RhIrGaAl (space group F-43m, cubic) | r²SCAN | permittivity at 633 nm (ε1): 3.3 | permittivity at 633 nm (ε2): 14
AcTcO4F2 (space group P1, triclinic) | r²SCAN | field gradient Vzz (Ac): 38.2 ×10²¹ V/m² | field gradient's asymmetry (Ac): 0.95 | field gradient Vzz (Tc): 2.47 ×10²¹ V/m² | field gradient's asymmetry (Tc): 0.80 | quadrupole coupling size (Tc): 7.70 MHz | highest NQR line (Tc): 1.21 MHz
TaRh2Te6 (space group C2/m) | r2SCAN+rVV10 | states at the Fermi level per eV per atom of its element (Rh 4d): 0.33 | states at the Fermi level per eV per atom of its element (Ta 5d): 0.89 | states at the Fermi level per eV per atom of its element (Te 5s): 0.019 | states at the Fermi level per eV per atom of its element (Te 5p): 0.31
CsK(H6TeO6)(SO4) (space group P21/c, monoclinic) | r²SCAN | electrons per atom (filled shells, Te 5s): 0.8 | band centre from the valence band top (filled shells, Te 5s): -10.48 eV | electrons per atom (filled shells, Te 5p): 1.4 | band centre from the valence band top (filled shells, Te 5p): -6.12 eV | electrons per atom (filled shells, S 3p): 1.2 | band centre from the valence band top (filled shells, S 3p): -5.55 eV
TlCuHfSeS2 (space group Cmcm) | r²SCAN | formation energy: -1.10 eV per atom
CaNi2O4 (space group I41/amd) | r2SCAN+U | mean Bader basin volume (Ca): 12.6 Å³ | mean Bader basin volume (Ni): 8.2 Å³ | mean Bader basin volume (O): 12.5 Å³
CsMgCo2Br8 (space group P-1) | r2SCAN+U+rVV10 | quadrupole coupling size (Mg): 0.357 MHz | highest NQR line (Mg): 0.102 MHz | field gradient Vzz (Co): -2.12 ×10²¹ V/m² | field gradient's asymmetry (Co): 0.53 | quadrupole coupling size (Co): 21.6 MHz | highest NQR line (Co): 4.48 MHz
NaBaAs (space group P-62m, hexagonal) | r2SCAN+rVV10 | mean Bader basin volume (Na): 10.7 Å³ | mean Bader basin volume (Ba): 30.6 Å³ | mean Bader basin volume (As): 48.2 Å³
AgTeSe2 (space group P4/mmm, tetragonal) | r2SCAN+rVV10 | permittivity at 633 nm (ε1): -22 | permittivity at 633 nm (ε2): 7.4
Ba3FeIr2O9 (space group P63/mmc, hexagonal) | HSE06 | sizes of the largest moments within atomic spheres (Fe): 3.99 μB | sizes of the largest moments within atomic spheres (Ir): 0.74 μB | sizes of the largest moments within atomic spheres (O): 0.21 μB
Sr3Mn2TaO9 (space group P-3m1, trigonal) | r2SCAN+U | electron mass (in the ab plane): 0.89 m_e | electron mass (along c): 1.3 m_e
CuAlSi (space group F-43m, cubic) | r²SCAN | volume: 14.8 Å³ per atom
C17H12ClN3O5 (space group P-1, triclinic) | r2SCAN+rVV10 | electron density of states mass: 10 m_e | effective density of conduction states at 300 K: 8.5e+20 per cm³ | distance to the next conduction band: 0.00 eV | hole mass: 8.6 m_e | hole density of states mass: 9.3 m_e | effective density of valence states at 300 K: 7.2e+20 per cm³
Ag2SnSbSe4 (space group I4/mmm, tetragonal) | r2SCAN+rVV10 | unscreened plasma energy of free electrons: 3.90 eV | least unscreened plasma energy over polarisations: 3.78 eV | lowest plasmon: 16.21 eV | plasmonic quality −ε1/ε2 at 633 nm: 0.26 | sunlight absorbed by an opaque piece: 40 % | daylight through a 10 nm film: 26 %
AmS2I2 (space group P-1, triclinic) | r2SCAN+rVV10 | volume: 33.5 Å³ per atom
C18H13BrSe (space group P-1) | r2SCAN+rVV10 shifted to the HSE06 gap | refractive index at 589 nm (at 51° from a): 1.75 | refractive index at 589 nm (at 24° from c): 2.14 | refractive index at 589 nm (at 35° from b): 2.22